Computed values

DFT-PBEsol predicts that CrCo (space group P4/mmm) has a density of states within about 0.2 eV of the Fermi level of 0.785 states/eV per atom and a mean Fermi velocity of 4.037 10⁵ m/s. DFT-r2SCAN predicts that Pd4Ag (space group R-3m) (-2% [11-20] uniaxial strain) (remark: doubtful: the average over energy may be far from the value at the Fermi level itself, and can even change the other way) has a density of states within about 0.2 eV of the Fermi level of 1.490 states/eV per atom. DFT-r2SCAN predicts that Mo4Mn5CrCo2 (space group C2/m) has a density of 9.474 g/cm³, a mean distance to the nearest neighbour of 2.443 Å, a lattice constant a of 7.973 Å, a lattice constant b of 4.620 Å, a lattice constant c of 8.335 Å and a β of the conventional cell of 108.9 °. rev-vdW-DF2 gives WMo3S6Se2 (space group Imm2) (under 2 GPa) a theoretical band gap of 0.72 eV. PET-OMat-S (machine-learned potential) predicts that Ni3Ir2Co5 (space group P3m1) has a volume of 11.9 Å³ per atom. optPBE-vdW gives CaIrNi (space group Imma) a volume of 16.9 Å³ per atom. DFT-PBEsol predicts that NbNiGe (space group Pnma) ((001) in-plane biaxial strain of +1%) has a density of states within about 0.4 eV of the Fermi level of 0.611 states/eV per atom, an energy relative to the unstrained cell of 2.762 meV/atom and a mean in-plane stress, positive in tension of 3.274 GPa. SG4 predicts that Ca4O2TeSe (space group Amm2) has a hole mass (harmonic mean over directions) of 0.380 m_e.